With r2SCAN, we obtain for an O atom (bonded to 1 In, 2 Ga and 1 Zn; 3.28 Å from the defect) at an O vacancy (charge 0; the missing O was bonded to 2 Ga and 1 Zn; nearest metals Zn at 1.5 Å, Ga at 1.6 Å, Ga at 2.3 Å, Ga at 2.5 Å and Ga at 3.4 Å) in amorphous In-Ga-Zn oxide (In:Ga:Zn = 2:1:1) (remark: not checked against measurements; a learned potential made the glass; with the core hole its sign may differ) an initial-state O 1s binding energy relative to the average for oxygen in the defect-free film of 0.54 eV and a defect-induced initial-state shift in the O 1s binding energy of the same atom of -0.21 eV.

Calculations on a Ti-on-Ni substitution in Ni2Si (Pnma, orthorhombic) (Ni 4c site with nearest-neighbor Si at 2.32 Å) with r2SCAN (remark: not checked against measurements) yield a defect formation energy relative to the lowest-energy Ti site at the Ni-rich limit where a native defect becomes spontaneous of 1.41 eV, a defect formation energy relative to the lowest-energy Ti site at the Si-rich limit where a native defect becomes spontaneous of 0.00 eV and an E_f − E_f,min for Ti sites at mid-range chemical potentials of 0.00 eV.

With HSE06 ΔSCF on r2SCAN+rVV10 geometries, we obtain for a Hf atom (bonded to 4 N and C, and to 2 O of the surface) of intact adsorbed Hf(NEtMe)4 on hydroxylated m-HfO2(-111) with terminal and bridging OH coverages of 2.3 and 2.3 nm⁻² (0.76 nm⁻² coverage) (remark: not checked against measurements; less sure for a transition metal in a compound) a Hf 4f7/2 XPS chemical shift vs. Hf bonded to 4 N in TEMAHf vapor of 0.80 eV.

Calculations on Cr on Ta's site in B-Ta2O5 (C2/c) (in the growth that favours it most, with chemical potentials relative to the elements of -4.58 eV for Cr and -8.07 eV for Ta) with r2SCAN with HSE06 band edges (remark: not checked against measurements) yield a defect formation energy of the +1 charge state for E_F at the valence band edge of 0.19 eV, a defect formation energy of the 0 charge state for E_F at the valence band edge of 1.78 eV, a defect formation energy of the -1 charge state for E_F at the valence band edge of 3.81 eV and a defect formation energy of the -2 charge state for E_F at the valence band edge of 6.07 eV.

Calculations on the oxidative attack of HO2⁻ on the Si–Si bond of the Si(SiH3)2F–SiH3 cluster model of Si in water (3 extra explicit H2O, [etchant] = 1 M, multistep oxidation pathway) with ωB97M-V/SMD//B3LYP-D4 (remark: this method missed its lab check; rough, as its top isn't a saddle) yield an effective activation Gibbs energy at 25 °C (maximum rise above the lowest preceding minimum, reactants and off-path minima included) of 29.8 kJ mol⁻¹, a log10 of the per-bond transition state theory rate in s⁻¹ at 25 °C in 1 M etchant of 7.6 and an Eyring log(k_2/M⁻¹ s⁻¹) per bond at 25 °C and infinite dilution of 9.4.

With harmonic transition-state theory on RPBE//rev-vdW-DF2, we obtain for the reaction NbCp(CO)* → Nb(CO)* + (Cp)* on Si-terminated NbSi2(10-12) (remark: the surface itself rearranges; the barrier may be too low, as DFT didn't follow the whole path) a log10(k_f/s⁻¹) at 200 °C of -15.3, a log10(k_f/s⁻¹) at 300 °C of -10.3, a log10(k_f/s⁻¹) at 400 °C of -6.7 and a log10 of the backward rate constant in site⁻¹ s⁻¹ at 300 °C and unit coverages of 0.2.

With harmonic transition-state theory on optB88-vdW//rev-vdW-DF2, we obtain for the dissociation of adsorbed C2H5 into adsorbed CH3CH and H on Ir(111) (remark: the same calculation in rev-vdW-DF2 missed its lab check on barriers) a log10(k_f/s⁻¹) at 200 °C of 9.0, a log10(k_f/s⁻¹) at 300 °C of 9.6, a log10(k_f/s⁻¹) at 400 °C of 10.1 and a log10 of the backward rate constant in site⁻¹ s⁻¹ at 300 °C and unit coverages of 8.2.

Calculations on an O atom (bonded to 4 In; 3.59 Å from the defect) at an O vacancy (charge +2; the missing O was bonded to 2 In and 2 Zn; nearest metals In at 2.2 Å, In at 2.3 Å, Zn at 2.4 Å, Zn at 2.8 Å and Zn at 3.0 Å) in amorphous 3:1:1 indium-gallium-zinc oxide with r2SCAN (remark: such values missed their lab check; a learned potential made the glass) yield a ¹⁷O quadrupolar coupling constant C_Q of 1.50 MHz and an EFG tensor asymmetry of 0.70.

With HSE06 on r2SCAN geometries, we obtain for a Zn atom (neighbours O at 1.95, 1.99 and 2.00 Å; H at 1.64 and 1.85 Å; nearest metal Zn at 2.80 Å; 1.64 Å from the defect) at an O vacancy holding two H (charge +1; as two H on metals; the missing O was bonded to 1 In and 3 Zn; nearest metals Zn at 1.7 Å, In at 1.9 Å, Zn at 2.2 Å, Zn at 2.7 Å and In at 3.2 Å) in amorphous indium zinc oxide with an atomic In:Zn ratio of 1:2 (remark: a learned potential made the glass; this form is never the stable one in HSE06) a s-projected atomic spin population (PAW sphere) of -0.012 electrons, a p-orbital spin population in the atom's PAW sphere of -0.002 electrons and a n_d↑ − n_d↓ in the atom's PAW sphere of 0.087 electrons.

With LAK on r2SCAN geometries, we obtain for an In atom (bonded to 6 O at 2.04 to 2.30 Å) in amorphous 5:1:3 indium-gallium-zinc oxide (quenched structure 2, no defects) (remark: such values missed their lab check, which had only other elements; a learned potential made the glass) a ¹¹⁵In NQCC (C_Q) of -209 MHz.

With r2SCAN+rVV10, we obtain for the band of the bend of OH bonded to two Al (the 2nd highest in wavenumber of 3 such; 2 modes per cell) at the reacting site before the step O-H* + HfI4 → O-HfI3* + HI on hydroxylated (0001) surface of α-Al2O3 at a bridging OH coverage of 15.3 nm⁻² (cell covering 1.4 square nanometres) (remark: not checked against measurements; less sure, as it couples to atoms that were held) a per-cell infrared absorption intensity for light polarized normal to the surface of 3.9 km/mol.

Calculations on polar orthorhombic (Pca21) Hf0.5Zr0.5O2 with Sc on 6.25% of the cation sites and compensating vacancies on 1.56% of the O sites ((001) film at -1% biaxial strain, one quasi-random Hf15Zr15Sc2O63 cell, uniform polarization reversal with oxygen crossing the cation planes, through Pbcm) with HSE06 on r2SCAN+rVV10 geometries yield a theoretical energy band gap (at the transition state) of 4.90 eV.

Calculations on interstitial O in amorphous In-Ga-Zn oxide (In:Ga:Zn = 10:1:1) (mean over sites, Fermi level at the conduction band minimum, against ½O2) with HSE06 (relaxed in HSE06) (remark: a learned potential made the glass; not checked against measurements, and a related check on crystals missed) yield a formation energy of the defect in the 0 charge state of 0.91 eV, a formation energy of the defect in the -1 charge state of 0.64 eV and a formation energy of the defect in the -2 charge state of -0.31 eV.

Calculations on the coincidence interface of Cu(111) with O-terminated α-Al2O3(0001) (surface cell ratio 13:4, misorientation 13.9°, ε1 = -4.2% and ε2 = -4.2% in Al2O3) with PBEsol (remark: not checked against measurements; an idealized interface; the partner is strained, as a thick film wouldn't be; the bare oxygen-rich face may have a lower form; its electronic or magnetic state is unsure) yield a W_cl inside Cu (interfacial Cu layer stays attached) of 3.31 J m⁻².

Calculations on rock salt AlN with Be on 4.17% of the cation sites and Hf on 4.17% of the cation sites (stress-free, one quasi-random Al44Be2Hf2N48 cell) with r2SCAN (remark: not checked against measurements) yield an a-axis lattice parameter of 4.069 angstrom.

Calculations on an isolated system of one neutral selenium atom and one neutral hafnium atom (lowest-energy state found, separate α and β spatial orbitals) with scalar-relativistic r2SCAN yield a mean-square total spin ⟨S²⟩ at a distance of 1.4 Å of 2.01, a mean-square total spin ⟨S²⟩ at a distance of 1.5 Å of 0.68, a mean-square total spin ⟨S²⟩ at a distance of 1.6 Å of 0.59, a mean-square total spin ⟨S²⟩ at a distance of 1.8 Å of 0.53, a mean-square total spin ⟨S²⟩ at a distance of 2 Å of 0.57 and a mean-square total spin ⟨S²⟩ at a distance of 2.2 Å of 0.62.